{"formula": "C on Si's site with added F near the interface of nitrided SiO2 on the polar faces of 4H-SiC", "case": "0.7 Å into the 4H-SiC from interface 1, the Si face, (0001), of 4H-SiC against nitrided SiO2", "xc": "TASK", "remark": "one site in one model; shallow levels aren't counted", "equilibrium charge state for EF = E_VBM of 4H-SiC [e]": 1, "equilibrium charge state at EF = EC in 4H-SiC [e]": -1}